Simulation summary

With a collision-limit estimate on r2SCAN-D4//PBE0-D3(BJ), we obtain for the gas-phase reaction Ni(dmamp)2 → Ni(dmamp) + dmamp (dmamp: 1-dimethylamino-2-methyl-2-propoxo) (remark: not checked against measurements; a ground state's spin is unsure; the program warned about an electronic state) a log10 of an upper bound on the high-pressure rate constant in s⁻¹ at 200 °C of -24.8, a log10 of an upper bound on the high-pressure rate constant in s⁻¹ at 300 °C of -16.5 and a log10 of an upper bound on the high-pressure rate constant in s⁻¹ at 400 °C of -10.6. With r2SCAN on r2SCAN+rVV10 geometries, we obtain for a surface Hf atom (bonded to 4 F and 4 O; 2.3 Å below the adsorbate-free surface's top heavy atom) beside intact adsorbed MeOH on fluorinated monoclinic HfO2(-111), with 18.3 F per nm² (coverage 0.76 per nm²) (remark: the surface is metastable, as it has a lower form; a bond of the surface opens) an atoms-in-molecules (AIM) charge on Hf in the ground state of 2.74 e and a Hf Bader charge (core-hole state, incl. hole charge) of 2.93 e. Calculations on the gas-phase insertion reaction of SiF2 with TiBr4 giving Ti(SiBrF2)Br3 with ωB97X-D3(BJ) yield an entropy of reaction at 298 K and 1 bar of -153.3 J/(mol K) and a change in zero-point energy on reaction of 6.5 kJ/mol. Calculations on an O atom (neighbours Zn at 1.99 Å (which has 4 O), In at 2.13 Å (5 O), In at 2.29 Å (5 O), In at 2.37 Å (6 O)) in melt-quenched amorphous InGaZnO4 (quench rate 270 K/ps) (no defects, quench #3, broadening = 1 eV, energy calibrated to expt. ZnO peak) with LAK with a full core hole on r2SCAN geometries (remark: such values missed their lab check; a learned potential made the glass) yield a rising-edge energy at 0.25 Mb in the O K-edge absorption spectrum of 531.37 eV, an absorption-weighted mean photon energy ⟨E⟩ at the O K edge from 528 to 548 eV of 537.96 eV, an energy position of peak 1 of 3 in the O K-edge X-ray absorption near-edge structure of 533.1 eV, an energy position of oxygen K-edge XANES peak 2 of 3 of 535.8 eV and a hν at O K-edge XAS peak 3 of 3 of 538.0 eV. With r²SCAN, we obtain for the [1-100]-tilt symmetric grain boundary on (11-21) in hcp-Ti (remark: this method missed its lab check; a lower structure may exist) a grain boundary energy (γ_gb) of 0.288 J m⁻² and an excess volume per area, ΔV/A of -0.05 angstrom. With RPBE, we obtain for rock-salt NbC [Fm-3m, No. 225] (remark: not checked against measurements) a ρ₀ × λ, isotropic constant electron mean free path of 7.26 ×10⁻¹⁶ Ω m². With r²SCAN, we obtain for interstitial N at the coincidence interface of Si-terminated NiSi2(111) with Ti-terminated TiN(111) (solute coverage 1 atom per 0.88 nm², 7:12 coincidence cell, 10.9° rotation, TiN strained -2.8% and -2.8%) (remark: not checked against measurements; an idealized interface, with no sites tried inside the TiN; the conductor would break within itself first) an energy to move a solute from an interstitial site in bulk NiSi2 to the TiN fracture surface (negative if bound) of -4.04 eV. Calculations on the aqueous cleavage of the Si-Ge bond of Si(OSiH3)3-GeH3 (a cluster model of SiGe under its native oxide) by HF (3 additional explicit water molecules, 1 M etchant, associative mechanism) with r2SCAN-D4/SMD//B3LYP-D4 (remark: this method missed its lab check; the change with temperature is unreliable; ωB97M-V's barriers for Ge and SiGe are far above those from measured etch rates) yield a common logarithm of the transition-state theory (TST) rate per bond per second in 1 molar etchant at 80 °C of 0.4. With PBE0-D3(BJ)//ωB97X-D3(BJ), we obtain for the gas-phase ion-pair formation e⁻ + Ta(NtBu)Cl → Ta(NtBu)⁺ + Cl⁻ + e⁻ (remark: not checked against measurements; a ground state's spin is unsure) a thermochemical reaction threshold ΔE(0 K) of 7.84 eV. Calculations on cyclo[CH2CH2CH2CHCH]* on Ru(10-11) with optB88-vdW//rev-vdW-DF2 (remark: the same calculation in rev-vdW-DF2 missed its lab check on binding energies) yield a harmonic free energy of adsorption at 10 Pa and 200 °C of -0.40 eV, a harmonic free energy of adsorption at 10 Pa and 300 °C of -0.12 eV and a harmonic free energy of adsorption at 10 Pa and 400 °C of 0.15 eV. Calculations on 6.25 cat.% Ge-doped tetragonal ZrO2 (P42/nmc) with 3.12% uncompensated O vacancies per O site (fully relaxed, single Zr30Ge2O62 SQS) with HSE (remark: the same calculation in r2SCAN+rVV10 missed its lab check; the tetragonal cell is distorted, and is tetragonal only on average) yield an average clamped static dielectric constant of 35.5, a minimum principal static dielectric constant (clamped, constant strain) of 19.4, an intermediate principal static dielectric constant at constant strain of 39.9 and a highest principal static k value at fixed strain of 47.3. With HSE, we obtain for substitutional vanadium at the Zr site in free-standing monolayer 1T-ZrSe2 (remark: depends on the cell's size; a hybrid suits the metal reservoir poorly; a lower bound, as the guest's own compounds aren't counted; not checked against measurements) a ΔE_f, neutral charge state, Zr-rich, V supplied by bcc V of 2.34 eV and a ΔE_f, neutral charge state, Se-rich, V supplied by bcc V of -2.36 eV. With r²SCAN, we obtain for GaAs [F-43m, No. 216] (stretched along [111] with all other stress components relaxed to a constant 4 GPa hydrostatic pressure, stress and strain in excess of their hydrostatic values) (remark: not checked against measurements) an ideal tensile strength (ITS, first local maximum in true stress) of 17.8 GPa and an engineering tensile strain at peak stress of 17.5 %. With dielectric-dependent range-separated hybrid r2SCAN, we obtain for Ag on Se's site in free-standing monolayer 2H-WSe2 a most stable charge state for E_F at midgap of 0.00 e, a highest stable charge state of 1 e and a stable charge state, min. of -1 e. With HSE06 on r2SCAN geometries, we obtain for a Ga atom (bonded to 4 O; 3.46 Å from the defect) at an O vacancy (charge +2; the missing O was bonded to 2 In and 1 Ga; nearest metals In at 2.2 Å, In at 2.2 Å, Ga at 2.3 Å, Ga at 3.5 Å and Ga at 3.5 Å) in a-In-Ga-O (cation ratio In:Ga = 1:1) (remark: such values missed their lab check; a learned potential made the glass) a ⁷¹Ga quadrupolar coupling constant C_Q of 18.1 MHz. Calculations on the V_Rh–O complex in AlRh [Pm-3m, No. 221] with RPBE on rescaled r2SCAN geometries (remark: not checked against measurements) yield a base-10 logarithm of the number of vacancies per host atom needed to bind half of the oxygen atoms at 100 °C of -29.6, a base-10 logarithm of the number of vacancies per host atom needed to bind half of the oxygen atoms at 400 °C of -16.7 and a base-10 logarithm of the number of vacancies per host atom needed to bind half of the oxygen atoms at 800 °C of -10.7. Calculations on the first intermediate in the aqueous cleavage of the Si-O bond of Si(OH)3-OCH3 (a cluster model of deposited SiO2) by HF2⁻ (3 further explicit waters, etchant at 1 mol/L, associative path; at this point: adduct) with ωB97M-V/SMD//B3LYP-D4 yield a Wiberg bond index (WBI) for the Si-O bond to the departing group of 0.49, an IAO atomic charge at the Si centre of 1.90 e, a q_IAO(leaving O) of -0.68 e and a Si–F Wiberg index for the newly created bond of 0.47. Calculations on monoclinic Hf0.5Zr0.5O2 (P21/c) alloyed with Ce at 3.12% of the metal sites (fully relaxed, single Zr16Hf15CeO64 SQS) with LDA (remark: not checked against measurements) yield an average high-frequency dielectric constant ε_∞ of 5.22. With r2SCAN on r2SCAN+rVV10 geometries, we obtain for an unsupported 5-cation-layer Hf0.5Zr0.5O2 (101) slab cleaved from the tetragonal P42/nmc phase (indexed with a = 3.6 Å, b = 3.6 Å, c = 5.2 Å, alternating Hf/Zr layers, coverage of 4 HF per 45 Å² surface cell on each side) (remark: not checked against measurements) a bulk energy of the parent phase with respect to monoclinic P21/c bulk of 114.1 meV per cation. Calculations on HfO2 in the polar orthorhombic Pca2_1 structure with La replacing 12.5% and Ti replacing 6.25% of the cations, charge-balanced by vacancies on 3.12% of the O sites (0 GPa, one Hf26La4Ti2O62 quasirandom supercell, lowest of the unconstrained ferroelectric switching paths found, 32 formula units) with LDA (remark: not checked against measurements; the polar phase is strongly distorted; its saddle is one of uniform reversal) yield a switching barrier E_b of 14.3 meV per formula unit. With r2SCAN+rVV10, we obtain for the 2-cation-layer unsupported (001) slab of anatase TiO2 (space group I41/amd) (adsorbate-free) (remark: not checked against measurements) an interlayer spacing between cation layers 1 and 2 (numbered from the surface, averaged over both faces) of 2.256 angstrom. With r²SCAN, we obtain for a Zn atom (bonded to 5 O; to 4 O without the defect; 2.54 Å from the defect) at interstitial H (charge +1; as a hydroxyl; nearest metals In at 2.5 Å, Zn at 2.5 Å, Zn at 2.5 Å, Ga at 2.7 Å and Ga at 3.0 Å) in amorphous In-Ga-Zn oxide (In:Ga:Zn = 3:1:2) (remark: such values missed their lab check; a learned potential made the glass) a ⁶⁷Zn C_Q of -10.4 MHz and an electric-field-gradient (EFG) asymmetry η of 0.67. Calculations on a single ruthenium adatom on a bare TiN(100) surface with r2SCAN+rVV10 yield a distance to the closest N atom at the energetically most favorable site of 1.92 angstrom, a height above the topmost atom of the clean surface at the most stable adsorption site of 1.67 angstrom, a Bader charge in the most favourable adsorption site of -0.47 e and an adatom local spin magnetic moment, magnitude, by Hirshfeld analysis at the energetically most favourable site of 0.00 Bohr magnetons. With HSE06 ΔSCF on r2SCAN+rVV10 geometries, we obtain for a surface O atom (bonded to H and 2 Al, and to Ti of the adsorbate; donating an H bond to O; 1.4 Å below the adsorbate-free surface's top heavy atom) beside intact adsorbed TiF4 on am-Al2O3 with a surface OH concentration of 7.2 per nm² (adsorbed at an areal density of 0.90/nm²) (remark: its lab check passed, but had no case like this; one small patch, and a learned potential made the glass; the surface is metastable, as it has a lower form; partly dissociated, with a bond stretched by over 18%; a bond of the surface opens) an O 1s BE (vs. E_vac of the adsorbate-free surface, one-point calibration to experiment) of 537.21 eV and an O 1s BE shift from the substrate signal of 1.22 eV. Calculations on gaseous TaF (name: tantalum monofluoride) with binary-encounter-Bethe (BEB) theory on Hartree-Fock orbitals with an ωB97M-V threshold (remark: not checked against measurements; its ionization threshold is unsure; Hartree-Fock's electronic state may differ from DFT's) yield an ionization rate constant K_iz for Maxwellian electrons at T_e = 2 eV of 7.3e-16 m³/s, an ionization rate constant K_iz for Maxwellian electrons at T_e = 3 eV of 3.9e-15 m³/s, an ionization rate constant K_iz for Maxwellian electrons at T_e = 5 eV of 1.7e-14 m³/s and an ionization rate constant K_iz for Maxwellian electrons at T_e = 10 eV of 6.2e-14 m³/s. Calculations on polar orthorhombic (Pca21) HfO2 with Mg on 3.12% of the cation sites and compensating vacancies on 1.56% of the O sites ((111) epitaxial film, biaxial strain of 0%, alloy modelled by one Hf31MgO63 SQS, spatially uniform switching by oxygen transit through the metal planes, via Pbcm) with LDA (remark: the same calculation in r2SCAN+rVV10 missed its lab check; real films switch at far lower fields) yield a forward intrinsic coercive field (maximum-slope estimate from the switching path) of 19.5 MV/cm and an intrinsic coercive field from max. dE/dP along the path, backward switching of 18.2 MV/cm. Calculations on a Zn atom (bonded to 5 O; 2.54 Å from the defect) at interstitial H (charge -1; as H on metal; nearest metals In at 1.8 Å, Zn at 2.2 Å, Zn at 2.5 Å, Zn at 3.2 Å and In at 3.3 Å) in amorphous mixed oxide of indium, gallium and zinc in the atomic proportions 5:1:6 with HSE06 on r2SCAN geometries (remark: such values missed their lab check; a learned potential made the glass; usually not the lowest form at this charge) yield a ⁶⁷Zn C_Q of 15.3 MHz. With HSE, we obtain for a vacancy of Al next to interstitial H in wurtzite AlN [P63mc] (charge 0, spin 1, about Cs symmetry, nucleus: Al with 4 N at 1.84 to 1.92 Å, 4.55 Å from the atom with the most spin) (remark: the isotropic part lacks core polarization) an isotropic hyperfine parameter a for ²⁷Al of -4.17 MHz and a b(²⁷Al) = (A_∥ − A_iso)/2 of 0.50 MHz. Calculations on perovskite SrHfO3 with 2 Nb for Hf and 1 Sr vacancy in 8 formula units (lowest arrangement found, stress-free, space group P1, pseudocubic axes a ≤ b ≤ c) with r2SCAN+rVV10 (remark: not checked against measurements; includes local shifts around the defects) yield a mean polar off-centring of hafnium along the a axis of 0.005 angstrom, a mean polar off-centring of hafnium along the b axis of 0.004 angstrom and a site-averaged Hf polar displacement δ_c of 0.019 angstrom. Calculations on the gas-phase dissociative electron attachment e⁻ + GeMe4 → GeMe3⁻ + CH3 with PBE0-D3(BJ)//ωB97X-D3(BJ) (remark: not checked against measurements) yield a thermochemical reaction threshold ΔE(0 K) of 2.24 eV. With scalar-relativistic r2SCAN, we obtain for an isolated pair of neutral C and Pb atoms (lowest electronic state found, relative to the separate atoms) (remark: not checked against measurements) an interaction energy ΔE_int at 0.2 Å of 7786.8 eV, an interaction energy ΔE_int at 0.25 Å of 4850.2 eV, an interaction energy ΔE_int at 0.3 Å of 3180.6 eV, an interaction energy ΔE_int at 0.35 Å of 2153.9 eV, an interaction energy ΔE_int at 0.4 Å of 1511.7 eV and an interaction energy ΔE_int at 0.45 Å of 1094.4 eV. Calculations on the gas-phase dissociative electron attachment e⁻ + SnMe3(OH) → SnMe3⁻ + OH with PBE0-D3(BJ)//ωB97X-D3(BJ) (remark: not checked against measurements) yield a thermochemical reaction threshold ΔE(0 K) of 2.47 eV.